DFT results

* Sr2Bi2O2S3(0 1 0) slab [C2/m], 7.9 Å film: r²SCAN IP 4.76 eV
* Zr4In2N(1 0 1) slab [I41/amd], 8.7 Å film: HSE06 work function φ 3.32 eV
* Sc3CoZn2 [P4/mmm], (110) surface, 6.8 Å film: BEEF-vdW magnetic moment per atom 0.00 μB per atom
* Sc2ZrGa2(1 0 0) slab [P4/mbm], 11.4 Å film: r2SCAN+SOC computed band gap 0.00 eV
* AsP3 [R3m]: rVV10 cell parameter a 3.447 angstrom, length of lattice vector c 25.83 angstrom
* Sr3Au2In7 [C2/m], Ga-on-In substitution (7-fold site), 1 in 21: WC (remark: doubtful: it includes the strain energy of another functional's geometry) substitution energy -0.07 eV
* LaZr4Se8 [R-3m], Te-on-Se substitution (3-fold site), 1 in 16: BEEF-vdW D(E) averaged from about 0.4 eV below to about 0.4 eV above E_F 0.464 states/eV per atom
* BaZn2Bi2 [I4/mmm], P-on-Bi substitution, 10% P: HSE06 D(E) averaged from about 0.4 eV below to about 0.4 eV above E_F 0.217 states/eV per atom
* Sr2MgCu3As4 [P-4m2], neutral missing As atom (site 1 of 3), 40-atom cell: HSE06 D(E) averaged from about 0.4 eV below to about 0.4 eV above E_F 0.105 states/eV per atom
* Pd7Au [Fm-3m], Co-on-Pd substitution (next to 2 Au and 10 Pd), 14.3% Co: r²SCAN (remark: doubtful) D(E) averaged from about 0.4 eV below to about 0.4 eV above E_F 0.908 states/eV per atom, near-E_F spin polarization -35.61 %, total spin moment per cell 4.207 Bohr magnetons
* Cu4Zn5(1 1 0) slab [I4/mmm], 11.2 Å film: r²SCAN mean nearest-neighbour distance 2.536 angstrom, slab thickness d between the centres of the outermost atoms 9.498 angstrom, shortest interatomic distance 2.501 angstrom
* Hf3Ti2W [Cmmm]: LDA enthalpy of formation 0.08 eV per atom
* Au4In2SnSb [I4/mmm]: PBEsol frequency of the lowest Γ-point optical mode (negative values denote imaginary frequencies) 16.01 1/cm
* Ba2ZnBi2 [C2/c], Sb-on-Zn substitution, 1 in 6: r2SCAN+D3(BJ) substitution energy 1.58 eV
* Ti8Ta4CoNi3 [I4/mmm]: EAM (force field) (remark: doubtful: it relaxed to a cell whose proportions differ from the given one's by over 8%) polycrystalline shear modulus in the Voigt-Reuss-Hill approximation 35.69 GPa, Hill-averaged Young's modulus 97.60 GPa, largest normal-mode wavenumber at the simulation cell's Brillouin-zone center 273.2 1/cm, ν_VRH 0.367, speed of sound (longitudinal, polycrystalline) 4.434 km s⁻¹, v_t (polycrystal) 2.030 km s⁻¹
* Zr2Ir2SiGe [Pmn21]: rev-vdW-DF2 D(E) averaged from about 0.4 eV below to about 0.4 eV above E_F 0.555 states/eV per atom